Calculated properties

A neutral Nb-on-Au antisite defect (Nb_{Au}) in Nb2RhAu2 (space group Immm, orthorhombic) (35-atom cell, from the pure elements) was studied in N12 (remark: doubtful: it includes the strain energy of another functional's geometry), where its energy of formation equals 0.55 eV.

Within r2SCAN+SOC, a neutral Ge vacancy defect (Vac_{Ge}) (3-fold site) in germanium monoselenide (space group Cm, monoclinic) (30-atom cell, Ge-rich) (remark: doubtful: it includes the strain energy of another functional's geometry) is found to have an energy of formation of 0.60 eV.

Within MACE-MPA-0 (machine-learned potential), a neutral Si vacancy defect (Vac_{Si}) (site 1 of 4) in ordered Sn0.0625Ge0.6875Si0.25 (space group P1, triclinic) (32-atom cell, from the pure elements) is found to have an energy of formation of 2.07 eV.

A neutral Cu vacancy defect (Vac_{Cu}) in Ag6Cu (space group I4/mmm, tetragonal) (35-atom cell, Cu-rich) was studied in PBEsol, where its energy of formation equals 0.61 eV.